[DFT (r2SCAN)] Cu2Al2Si (P-3m1): formation energy = 0.02 eV/atom